luzonite-type Ga3AlAs4, Fe substitutional on Ga (Fe_Ga), atomically ordered alloy
functional: r2SCAN
Bader charge of the Fe atom in charge state 0: 0.86 e
Bader charge of the Fe atom in charge state -1: 0.74 e

2H-molybdenum ditelluride (P6_3/mmc), Fe substitutional on Mo (Fe_Mo)
functional: r2SCAN+rVV10
Bader charge of the Fe atom in charge state +1: 0.41 e
Bader charge of the Fe atom in charge state 0: 0.43 e
Bader charge of the Fe atom in charge state -1: 0.45 e